crystal & space group & system & theory & remark & result \\
\hline
ordered Ta$_{0.25}$Nb$_{0.75}$N & No. 166 & under an applied pressure of 4.5 GPa & revPBE & - & density of states within about 0.2 eV of the Fermi level 0.434 states/eV per atom \\
NaCl-type SnSb & - & [111] axis strained uniaxially by +1% & optB86b-vdW & doubtful: the k-mesh, or the interpolation on it, may be too coarse & density of states within about 0.2 eV of the Fermi level 0.479 states/eV per atom; mean Fermi velocity 13.02 10⁵ m/s \\